First-principles data

Cu3Au4Ga2 in C2/m
functional: r²SCAN
per-atom electron population of the occupied Ga(4p) states: 2.6
normalized first moment of the occupied Ga 4p projected density of states about E<sub>F</sub>: -4.32 eV

Pb<sub>2</sub>OsO<sub>5</sub>(OH) in Cm
functional: r²SCAN
per-atom electron population of the occupied Pb(6s) states: 1.8
normalized first moment of the occupied Pb 6s projected density of states about the VBM: -6.59 eV
per-atom electron population of the occupied Pb(6p) states: 0.9
normalized first moment of the occupied Pb 6p projected density of states about the VBM: -4.15 eV
per-atom electron population of the occupied Os(5d) states: 4.9
normalized first moment of the occupied Os 5d projected density of states about the VBM: -6.11 eV